Simulation summary

formula & space group & case & theory & calculated band gap [eV] & observed \\
\hline
SrBi2O4 & C2/m & - & rev-vdW-DF2 & 2.47 & - \\
intermetallic BaMgAg(100) surface & P4/nmm & 4.7 Å film & HSE12s & 0.00 & - \\
lutetium tantalum oxide (LuTaO4) & C2/m & (110)-oriented surface, 11.3 Å film & r²SCAN & 4.56 & - \\
H4Hf4I4SeTe3 & R3m & - & GW (G0W0 from PBEsol) & 2.20 & - \\
indium gallium aluminum sulfide (InGa2AlS6) & C2/c & (001)-oriented surface, 6.2 Å film & HSE & 3.12 & - \\
intermetallic Au3Cu(001) surface & Pmmn & 9.8 Å film & r²SCAN+SOC & 0.00 & bulk Au3Cu (ordered L1_2, Pm-3m): band gap 0 eV (metallic, no gap) \\
intermetallic AuCu5 & Cmmm & - & GGA-PBEsol & 0.00 & - \\
scandium aluminum nitride (ScAlN2) & P-4m2 & - & r²SCAN0 & 4.32 & - \\
intermetallic ZrTiSn & P-62m & - & HSE & 0.00 & - \\
copper silicide (Cu8Si) & I4/mmm & - & DFT-LDA & 0.00 & - \\
intermetallic Sr2PdAuZn2 & Pmc2_1 & - & GGA-PBEsol & 0.00 & - \\
intermetallic TiNiZnIn(110) surface & F-43m & 4.4 Å film & WC & 0.00 & - \\